First-principles data

- the third transition state in the aqueous cleavage of the B-N bond of B(NH2)2-NHB(NH2)2 (a cluster model of boron nitride) by HF, 3 further explicit waters, etchant at 1 mol/L, associative path; at this point: H transfer: B3LYP-D4/C-PCM B–N(leaving group) distance 1.609 angstrom, magnitude of the unstable-mode frequency 890 cm-1
- second intermediate in the aqueous cleavage of the B-N bond of B(NH2)2-NHB(NH2)2 (a cluster model of boron nitride) by water (helped by H3PO4), 3 further explicit waters, etchant at 1 mol/L, associative path; at this point: adduct: B3LYP-D4/C-PCM B–N(leaving group) distance 1.508 angstrom, B-O bond length (entering group) 1.431 angstrom, angle between the newly bound group and the leaving group at the reaction center 117 degrees